{"compound": "Y5Mo2O12", "space_group": "C2, No. 5", "method": "Boltzmann equation in r2SCAN+U", "remark": "without scattering by spins", "ratio of the largest to the smallest principal lattice thermal conductivity at 300 K in r2SCAN with a Hubbard U correction": 1.29, "smallest principal value of the r2SCAN+U lattice thermal conductivity tensor at 300 K [W/(m·K)]": 1.74, "κl,avg (300 K, phonon BTE, r2SCAN+U) [W/(m·K)]": 1.96}
{"compound": "beta-FeSO4", "method": "Boltzmann equation in r2SCAN+U", "remark": "without scattering by spins", "ratio of the largest to the smallest principal lattice thermal conductivity at 300 K in r2SCAN with a Hubbard U correction": 1.25, "smallest principal value of the r2SCAN+U lattice thermal conductivity tensor at 300 K [W/(m·K)]": 2.32, "κl,avg (300 K, phonon BTE, r2SCAN+U) [W/(m·K)]": 2.51}
{"compound": "BiNiO4", "space_group": "I41md", "method": "Boltzmann equation in r2SCAN+U", "remark": "without scattering by spins", "ratio of the largest to the smallest principal lattice thermal conductivity at 300 K in r2SCAN with a Hubbard U correction": 1.56, "smallest principal value of the r2SCAN+U lattice thermal conductivity tensor at 300 K [W/(m·K)]": 6.53, "κl,avg (300 K, phonon BTE, r2SCAN+U) [W/(m·K)]": 7.74}
{"compound": "Gd2W4O15", "space_group": "P2_1/c, No. 14", "method": "Boltzmann equation in r2SCAN+U", "remark": "without scattering by spins", "ratio of the largest to the smallest principal lattice thermal conductivity at 300 K in r2SCAN with a Hubbard U correction": 1.53, "smallest principal value of the r2SCAN+U lattice thermal conductivity tensor at 300 K [W/(m·K)]": 0.78, "κl,avg (300 K, phonon BTE, r2SCAN+U) [W/(m·K)]": 1.01}